DFT results

HfZrO4 (Pc), Mg on Hf's site, net spin 0 μB at charge 0 and 1 μB at charge -1 / HISS (remark: the same atoms are lower as another defect; one charge is never the lowest (negative U); from an extrapolated curve; such values missed their lab check) / relaxation energy (charge 0, from the geometry of charge -1) 3.83 eV / relaxation energy (charge -1, from the geometry of charge 0) 4.91 eV
diamond cubic Si (Fd-3m), Au on Si's site next to interstitial H, net spin 1 μB at charge -1 and 0 μB at charge -2 / HISS (remark: such values missed their lab check) / relaxation energy (charge -1, from the geometry of charge -2) 0.16 eV / Huang Rhys factor (charge -1, from the geometry of charge -2) 10 / effective phonon energy (charge -1, along the -1/-2 configuration coordinate) 16 meV / relaxation energy (charge -2, from the geometry of charge -1) 0.16 eV / Huang Rhys factor (charge -2, from the geometry of charge -1) 10 / effective phonon energy (charge -2, along the -1/-2 configuration coordinate) 16 meV
Si2N2O (Cmc21), vacancy of Si, net spin 0 μB at charge 0 and 1 μB at charge -1, in a metastable form at charge -1 / HISS (remark: one charge is never the lowest (negative U); such values missed their lab check) / relaxation energy (charge 0, from the geometry of charge -1) 1.26 eV / Huang Rhys factor (charge 0, from the geometry of charge -1) 15 / effective phonon energy (charge 0, along the 0/-1 configuration coordinate) 75 meV / relaxation energy (charge -1, from the geometry of charge 0) 1.26 eV / Huang Rhys factor (charge -1, from the geometry of charge 0) 16 / effective phonon energy (charge -1, along the 0/-1 configuration coordinate) 73 meV
gallium nitride, Si replacing N, net spin 1 μB at charge +2 and 2 μB at charge +1, in a metastable form at charge +2 / DD-r²SCAN (remark: one charge is never the lowest (negative U); the same atoms are lower as another defect; such values missed their lab check) / relaxation energy (charge +2, from the geometry of charge +1) 0.46 eV / Huang Rhys factor (charge +2, from the geometry of charge +1) 12 / effective phonon energy (charge +2, along the +2/+1 configuration coordinate) 30 meV / relaxation energy (charge +1, from the geometry of charge +2) 0.56 eV / Huang Rhys factor (charge +1, from the geometry of charge +2) 13 / effective phonon energy (charge +1, along the +2/+1 configuration coordinate) 37 meV
monoclinic hafnia, Al replacing Hf, net spin 2 μB at charge +1 and 1 μB at charge 0 / r2SCAN meta-GGA (remark: the same atoms are lower as another defect; one charge would lose its carrier to a band; from an extrapolated curve; such values missed their lab check) / relaxation energy (charge +1, from the geometry of charge 0) 0.54 eV / Huang Rhys factor (charge +1, from the geometry of charge 0) 15
β-silicon nitride (P63/m, hexagonal), C in an interstitial position, net spin 1 μB at charge +1 and 2 μB at charge 0, in a metastable form at charge 0 / HISS (remark: from an extrapolated curve; such values missed their lab check) / relaxation energy (charge 0, from the geometry of charge +1) 3.40 eV
cubic diamond (carbon), substitutional Be impurity, net spin 2 μB at charge 0 and 1 μB at charge -1 / HSE06 hybrid DFT (remark: the spin is unsure; such values missed their lab check) / relaxation energy (charge 0, from the geometry of charge -1) 0.26 eV / Huang Rhys factor (charge 0, from the geometry of charge -1) 2.5 / effective phonon energy (charge 0, along the 0/-1 configuration coordinate) 105 meV / relaxation energy (charge -1, from the geometry of charge 0) 0.23 eV / Huang Rhys factor (charge -1, from the geometry of charge 0) 1.9 / effective phonon energy (charge -1, along the 0/-1 configuration coordinate) 120 meV
4H-silicon carbide (P63mc, hexagonal), F replacing C, on the quasi-cubic site of C, net spin 0 μB at charge +1 and 1 μB at charge 0 / HSE06 hybrid DFT (remark: such values missed their lab check) / relaxation energy (charge +1, from the geometry of charge 0) 0.73 eV / Huang Rhys factor (charge +1, from the geometry of charge 0) 13 / effective phonon energy (charge +1, along the +1/0 configuration coordinate) 51 meV / effective phonon energy (charge 0, along the +1/0 configuration coordinate) 35 meV / emission width at 0 K (hole capture at charge 0) 0.42 eV
quartz (silica) (P3221, trigonal), H-C pair (H_{i}–C_{O}), net spin 0 μB at charge +1 and 1 μB at charge 0 / r2SCAN meta-GGA (remark: such values missed their lab check) / relaxation energy (charge +1, from the geometry of charge 0) 0.89 eV / Huang Rhys factor (charge +1, from the geometry of charge 0) 17 / effective phonon energy (charge +1, along the +1/0 configuration coordinate) 39 meV / relaxation energy (charge 0, from the geometry of charge +1) 1.01 eV / Huang Rhys factor (charge 0, from the geometry of charge +1) 18 / effective phonon energy (charge 0, along the +1/0 configuration coordinate) 44 meV
cubic indium(III) oxide, Bi replacing In, on the In site with 6 O neighbours at a mean 2.19 Å, net spin 1 μB at charge +1 and 0 μB at charge 0 / r2SCAN meta-GGA (remark: such values missed their lab check) / relaxation energy (charge +1, from the geometry of charge 0) 0.64 eV / Huang Rhys factor (charge +1, from the geometry of charge 0) 12 / effective phonon energy (charge +1, along the +1/0 configuration coordinate) 46 meV / relaxation energy (charge 0, from the geometry of charge +1) 0.58 eV / Huang Rhys factor (charge 0, from the geometry of charge +1) 11 / effective phonon energy (charge 0, along the +1/0 configuration coordinate) 45 meV
alpha-Al2O3 (R-3c), Hf on Al's site, net spin 0 μB at charge -1 and 1 μB at charge -2 / HSE06 hybrid DFT (remark: such values missed their lab check) / relaxation energy (charge -1, from the geometry of charge -2) 1.45 eV / Huang Rhys factor (charge -1, from the geometry of charge -2) 29 / effective phonon energy (charge -1, along the -1/-2 configuration coordinate) 41 meV / relaxation energy (charge -2, from the geometry of charge -1) 1.12 eV / Huang Rhys factor (charge -2, from the geometry of charge -1) 23 / effective phonon energy (charge -2, along the -1/-2 configuration coordinate) 37 meV
monoclinic zirconium dioxide, Co replacing Zr, net spin 4 μB at charge -1 and 3 μB at charge -2 / DD-r²SCAN (remark: such values missed their lab check) / relaxation energy (charge -1, from the geometry of charge -2) 0.99 eV / Huang Rhys factor (charge -1, from the geometry of charge -2) 20 / effective phonon energy (charge -1, along the -1/-2 configuration coordinate) 42 meV / relaxation energy (charge -2, from the geometry of charge -1) 1.06 eV / Huang Rhys factor (charge -2, from the geometry of charge -1) 23 / effective phonon energy (charge -2, along the -1/-2 configuration coordinate) 39 meV